hybrid DFT (HSE06) predicts that an interstitial nitrogen atom in AlGaSb2 [P-4m2, No. 115] (ordered alloy) has a distance from the N atom to its nearest neighbour, Al (charge 0) of 1.82 Å and a distance from the N atom to its nearest neighbour, Al (charge -1) of 1.80 Å.